Formula; Symmetry; Case; Functional; Remark; Result
In7NAs6; No. 160; -; r²SCAN; -; "cell parameter a 4.219 Å; length of lattice vector c 72.39 Å; mass per unit volume 5.658 g/cm3; mean nearest-neighbour (NN) spacing 2.539 Å; d_min(N–first shell) 2.166 Å; longest N bond length in the first coordination shell 2.166 Å"
Li2CaAg2As2; No. 166; +1.5% strain along [0001], no Poisson relaxation; PET-MAD-S 1.6 (machine-learned potential); -; "E_strain 1.022 meV per atom; uniaxial normal stress (compression negative) 1.169 GPa"
BaMnWO6; No. 149; -; BEEF-vdW; -; "harmonic mean of the directional hole effective masses 1.996 m0; maximum site-projected spin moment 2.787 μ_B"
ordered Mo0.75W0.25Se2; No. 8; -; r²SCAN+D3(BJ); -; mean atomic volume 20.5 Å3/atom
BaAgSn6; No. 123; -; WC; -; enthalpy of formation -0.24 eV/atom
Ta2Mo3; No. 139; -; DFT-LDA; -; density of electronic states g(E) within roughly 0.2 eV on either side of the Fermi level 0.493 states/eV per atom
Ga2Se2Te; I41md; -; MS2; -; electron effective mass 0.40 m0
Cd3Lu4Ga; No. 123; -; WC; doubtful: it includes the strain energy of another functional's geometry; enthalpy of formation -0.37 eV/atom
ScGe2SbTe5; No. 156; under an applied pressure of 3 GPa; r²SCAN+rVV10; -; "cell parameter a 4.129 Å; length of lattice vector c 16.70 Å; mass per unit volume 6.397 g/cm3; mean nearest-neighbour (NN) spacing 2.882 Å; d_min(Sb–first shell) 2.925 Å; longest Sb bond length in the first coordination shell 3.195 Å"
ordered Sr0.5Ca1.5IrAgN; No. 53; -; r²SCAN; -; "density of electronic states g(E) within roughly 0.4 eV on either side of the Fermi level 0.367 states/eV per atom; total energy with respect to the Fmmm-ordered phase -4.277 meV per atom"
anatase hafnium oxide; -; -; r²SCAN+SOC; -; electron effective mass 0.62 m0
Al3Sb2As; Cmcm; +2.4% uniaxial strain along [001], other dimensions held; GGA-PBEsol; -; "density of electronic states g(E) within roughly 0.4 eV on either side of the Fermi level 0.383 states/eV per atom; E_strain 4.532 meV per atom; uniaxial normal stress (compression negative) 2.690 GPa"